DFT results

PdMg [No. 123] was studied in DFT (PBEsol), where its B$_0$ equals 108 GPa.